Task: estimate the r2SCAN+rVV10 result for HgCd2ZnSe4 (I-42m).
Answer: D_calc 6.23 g/cm^3, formation energy with respect to competing phases 12 meV per atom and E_coh per atom 2.61 eV atom⁻¹